Q: What does DFT-r2SCAN give for rhombohedral BaO3Ti?
A: The shear modulus is 52 GPa and the Young's modulus is 137 GPa.
Experimentally, BaO3Ti (P4mm) has a shear modulus of 37 GPa (298 K) and a Young's modulus of 110 GPa.

Q: What does r2SCAN+rVV10 with HSE06 band edges give for ML indium monoselenide in contact with niobium nitride (100) (remark: the sheet didn't stay whole; this method failed a lab check: a barrier's change between two contacts, against spectra)?
A: The electron barrier is 0.358 eV and the hole barrier is 2.05 eV.